Computed values

the gas-phase dissociative electron attachment e⁻ + AsMe2(OtBu) → AsMe(OtBu)⁻ + CH3 was studied in B2GP-PLYP-D3(BJ)//ωB97X-D3(BJ) (remark: not checked against measurements), where its 0 K thermochemical threshold energy equals 1.93 eV.

Within RPBE on rescaled r2SCAN geometries, a freestanding (11-20) thin film (t = 0.8 nm) of trigonal Al3Ni2 (space group No. 164) (4-monolayer film, J ∥ [0001], 300 K) (remark: not checked against measurements) is found to have a G_ball/W of 6.44 G₀/nm, a ballistic conductance per unit area of 0.613 ×10¹⁵ S/m², a ballistic conductance per area normalized to the bulk value of 1.36 and a (σ/τ)/(σ/τ)_bulk at equal constant τ of 1.17.

Within r2SCAN, K on Ru's site in RuAl (space group Pm-3m) is found to have a Bader charge on K of 0.46 e, a local magnetic moment on K of 0 μB, a trace of the relaxation volume tensor of 14.9 Å3, a shortest K-Al interatomic distance of 2.82 Å and a shortest K-Ru interatomic distance of 2.97 Å.

Within ωB97M-V//ωB97X-D3(BJ), the reactant complex of the gas-phase oxidative addition Ru(Me-amd)2(CO) + SiH2Cl2 → RuH(Me-amd)2(SiHCl2)(CO) (singlet; Me-amd: N,N'-dimethylacetamidinate) (remark: not checked against measurements) is found to have a ΔH_298 with respect to the isolated reactants of -89.1 kJ mol⁻¹.

acetic acid adsorbed on GaAs(100)-(2×2), ending in As dimers with one H each (coverage 0.78 per nm², intact) was studied in r2SCAN+rVV10, where its shortest non-bonded adsorbate H to surface As distance equals 2.37 Å, its maximum change in C–O bond length upon adsorption equals -0.021 Å, its maximum change in O–H bond length upon adsorption equals 0.019 Å and its maximum change in C–H bond length upon adsorption equals 0.006 Å.

N(CH3)2 adsorbed on Al-terminated Al3Ta(110) precovered with 8.6 O per nm² (cell cross-section 1.4 nm^2) was studied in rev-vdW-DF2 (remark: the surface itself rearranges; the layer rearranges into a lower form than its reference; the search may have missed a lower arrangement of the layer), where its net QTAIM charge on the adsorbate equals -0.83 e, its Δφ on adsorption equals -0.38 eV and its ω_max of the adsorbate (harmonic) equals 3059 cm-1.

A C atom (in C5H7O2; bonded to O and 2 C; one of 2 alike) of reacted acetylacetone (enol) (split into C5H7O2 (on Al) and H (on O)) on clean α-Al2O3(0001) (adsorbate coverage of 0.73 per nm²) was studied in PBEsol ΔSCF on r2SCAN+rVV10 geometries (remark: not checked against measurements; other products may be lower; less sure, as electrons probably drifted into a level that the hole pulls down), where its core-level C 1s binding-energy shift relative to C bonded to O and 2 C in gaseous Hacac, C-O 1.25 Å, C-C 1.43 to 1.50 Å equals -0.43 eV.

Within r2SCAN+rVV10 with HSE06 band edges, Au_{Ge} in alpha-GeSe (remark: spin-orbit coupling matters here, and is left out; less sure for a partly filled d or f shell; a charge may not be stable; this method missed its lab check) is found to have an ε(-/3-) − E_v of 1.10 eV and an E_c − ε(-/3-) of 0.26 eV.

The etch step *NH + HCl(g) → Cl (on 1 Si) + *NH-H (HCl splitting its H-Cl bond; once the site has reacted with 1 HCl) on clean β-Si3N4(10-10) surface (supercell cross-section 1.32 nm²) was studied in HSE06-D3(BJ)//r2SCAN+rVV10 (remark: not checked against measurements; other bonds change too), where its ΔE_rxn from isolated reactants to product equals -4.18 eV.

Within PBEsol at r2SCAN's lattice, P_{Te} in sphalerite ZnTe (charge -1, Td symmetry, local vibrational mode: the highest of 2, 3-fold degenerate) is found to have a harmonic vibrational frequency (64-site supercell, single k-point) of 331 cm-1.

The band of the symmetric Ge-H stretch of GeH3 bonded to Ge (one mode per cell) at the reacting site after the step GeH4(g) → GeH3* + H* (at two bonded surface atoms (bare Ge and bare Ge)) on otherwise H-passivated (110) surface of Si (supercell cross-section 1.3 nm²) was studied in rev-vdW-DF2 (remark: the product may have lower forms), where its vibrational frequency in the harmonic approximation equals 2032 cm-1.

Within r2SCAN-D4/SMD//B3LYP-D4, the Ge-H bond cleavage of cluster Ge(GeH3)3-H (Ge model) by OH⁻(aq) with N(CH3)4⁺(aq) (extra explicit H2O: 3, etchant: 1 mol/L, preassociated, pathway: direct, no adduct) (remark: this method missed its lab check; the change with temperature is unreliable; ωB97M-V's barriers for Ge and SiGe are far above those from measured etch rates) is found to have a log10 of the per-bond transition state theory rate in s⁻¹ at 80 °C with 1 M preformed etchant complex of -5.5.

Within DLPNO-CCSD(T)/CBS//B3LYP-D4 plus ωB97M-V/SMD solvation, the oxidation of the Si-Si bond in the silicon cluster model SiH(OH)2-SiH3 by aqueous H2O2/HCl (+3 explicit H2O, [preassociated etchant] = 1 M, stepwise oxidation) (remark: this method missed its lab check) is found to have a reactant-complex free energy at 25 °C, referenced to the free reactants of 11.5 kJ mol⁻¹, a G_rel of the 1st TS (Si–O formation with 2-fold H transfer, 25 °C, separated reactants as reference) of 61.2 kJ mol⁻¹, a relative Gibbs energy of the intermediate adduct (25 °C, separated reactants taken as zero) of 40.3 kJ mol⁻¹, a ΔG‡ of TS2 for Si–O formation with Si–Si cleavage, O–O cleavage and H transfer at 25 °C, measured from the separated reactants of 81.5 kJ mol⁻¹ and a G(product complex) − G(separated reactants) at 25 °C of -554.1 kJ mol⁻¹.

A Ga atom (bonded to 4 O; 3.85 Å from the defect) at interstitial H (charge -1; as a hydroxyl; nearest metals Ga at 2.5 Å, Ga at 2.6 Å, Zn at 2.6 Å, Zn at 2.9 Å and Zn at 3.4 Å) in a-Ga-Zn-O (cation ratio Ga:Zn = 1:1) was studied in LAK on r2SCAN geometries (remark: such values missed their lab check; a learned potential made the glass; metals trap two of the electrons; includes a lasting rearrangement of the glass), where its ⁷¹Ga C_Q equals 12.7 MHz.

The etch step (*O)3Si(CH3) + HF(g) + H2O(g) → (*O)3SiF + CH4(g) + H2O(g) (HF replacing CH3, with H2O as the proton's relay) on α-cristobalite SiO2(101) surface with 4.9 single silanols/nm² (supercell cross-section 1.63 nm²) was studied in HSE06-D3(BJ)//r2SCAN+rVV10 (remark: r2SCAN+rVV10 missed its lab check on barriers; a higher saddle may lie on the way; a lower path may exist; other bonds change too), where its activation energy from the adsorbed state equals 2.27 eV, its relative TS energy (separated reactants = 0) equals 0.94 eV and its reverse activation energy relative to the adsorbed products equals 2.68 eV.

Within r2SCAN, the (P_{Si} + V_{Si}) complex in hafnon (HfSiO4) (charge 0, C1 symmetry, atom: the defect's O, with 1 O and 2 Hf as neighbours) is found to have a highest single-atom vibrational wavenumber with all other atoms frozen of 853 cm-1, a middle principal Einstein frequency of the atom with the rest of the lattice held fixed of 501 cm-1 and an Einstein-oscillator wavenumber ν̃_E for one atom vibrating along its axis of smallest force constant in an otherwise rigid lattice of 264 cm-1.

Within ωB97M-V//ωB97X-D3(BJ), the gas-phase silylation MoOF4 + SiH2Cl2 → MoO(SiHCl2)F3 + HF (remark: not checked against measurements) is found to have a reaction enthalpy ΔH_r (298 K) of 89.2 kJ mol⁻¹, a reaction free energy ΔG at 100 °C and 1 bar of 91.3 kJ mol⁻¹, a reaction free energy ΔG at 200 °C and 1 bar of 92.4 kJ mol⁻¹, a reaction free energy ΔG at 300 °C and 1 bar of 93.4 kJ mol⁻¹ and a reaction free energy ΔG at 400 °C and 1 bar of 94.4 kJ mol⁻¹.

Co replacing Ni at the Σ5 (310) symmetric tilt boundary about [001] in fluorite-structured NiSi2 (solute at the most compressed Ni site of the GB, 1 atom per 0.92 nm²) was studied in r2SCAN (remark: not checked against measurements), where its E_seg relative to a substitutional site in bulk NiSi2 (negative if bound) equals 0.37 eV.

near-interface N vacancy in Si3N4/GaN(1-100) (0.5 Å from interface 2 on the GaN side, at a site with 3 Ga and 1 Si nearest neighbours) was studied in r2SCAN (remark: one site in one model; includes a wider rearrangement of the stack; not converged with the cell's size; the same calculation in HSE06 missed its lab check), where its U_eff = E(q+1) + E(q−1) − 2E(q) at q = +1 equals 1.41 eV.

Within rev-vdW-DF2//r2SCAN+rVV10, the reaction Ni* + CO(g) → Ni(CO)* at the added Ni atom (originally bonded to 3 Ni) on Ni(111) carrying one adatom (1.30 nm^2 surface supercell) (remark: not checked against measurements) is found to have a reaction energy of the ligand uptake step of -1.77 eV.

Within HISS, Sc on Zr's site in monoclinic ZrO2 (space group P21/c) (net spin 2 μB at charge +1 and 1 μB at charge 0, in a metastable form at charge 0) (remark: the same atoms are lower as another defect; the host also self-traps holes; from an extrapolated curve; such barriers missed their lab check, and real ones can be far lower) is found to have a classical hole-capture energy barrier from the crossing of the configuration-coordinate curves, initial charge 0 of 0.04 eV and a Marcus barrier for hole capture in charge state 0 of 0.04 eV.

A C atom (bonded to 3 H and C; one of 6 alike) of intact adsorbed W(NtBu)2(NMe2)2 on clean, distorted cubic TaN(100) surface (adsorbate coverage of 0.65 per nm²) was studied in r2SCAN+rVV10 (remark: the thin slab distorts; the surface is metastable, as it has a lower form; at best metastable, as a reacted form is lower; a bond of the surface opens), where its d_C-H equals 1.09 Å, its d_C-C equals 1.54 Å and its vertical position with respect to the top non-H surface atom prior to adsorption equals 5.8 Å.

Within HSE06 on r2SCAN geometries, an O atom (bonded to 1 Ga and 2 Zn; to 1 Ga and 3 Zn without the defect; 2.89 Å from the defect) at an O vacancy (charge +2; the missing O was bonded to 1 Ga and 3 Zn; nearest metals Zn at 2.2 Å, Ga at 2.3 Å, Zn at 2.5 Å, Zn at 2.6 Å and Ga at 3.1 Å) in non-crystalline In–Ga–Zn oxide with [In]:[Ga]:[Zn] = 1:3:6 (remark: such values missed their lab check; a learned potential made the glass; includes a lasting rearrangement of the glass) is found to have a C_Q(¹⁷O) of 4.05 MHz.

Within r2SCAN molecular dynamics, the recoil ejection of HfCl from the surface of initially bare monoclinic HfO2(-111), then modified (O replaced by 2 Cl: 0.8 per nm²) (kick along the outward normal to the group HfCl as a whole with ligands that it shared with its neighbours, which has 6 Hf-O and 1 Cl-Hf bonds to the surface and whose Hf lies 2.45 Å below the highest atom, 1.31 nm² cell at 0 K, one trajectory after a recoil of 19.76 eV) is found to have a change in potential energy ΔU at t = 13.88 fs of 2.12 eV, a change in potential energy ΔU at t = 25.47 fs of 3.98 eV, a change in potential energy ΔU at t = 40.42 fs of 5.65 eV, a change in potential energy ΔU at t = 56.65 fs of 7.66 eV, a change in potential energy ΔU at t = 73.54 fs of 9.38 eV and a change in potential energy ΔU at t = 93.47 fs of 10.50 eV.